Formula & Symmetry & Functional & Refractive index at long wavelengths & Electronic permittivity & Refractive index at 589 nm & Birefringence at long wavelengths & Birefringence at 589 nm & Abbe number \\
\hline
magnesium nickel tantalum oxide (Mg$_{2}$Ni$_{2}$Ta$_{2}$O$_{9}$) & P$\bar{3}$c1 & r2SCAN+U shifted to the HSE06 gap & 2.01 & 4.03 & 2.05 & 0.050 & 0.054 & 37 \\
C6H9FO4 & P212121 & r2SCAN+rVV10 shifted to the HSE06 gap & 1.56 & 2.42 & 1.57 & 0.051 & 0.053 & 70 \\